Computed values

* monoclinic Sb$_{8}$Te$_{5}$S$_{7}$ [Pm, no. 6]: PET-OMat-S+D3(BJ) (machine-learned potential) average volume per atom 28 Å^3/atom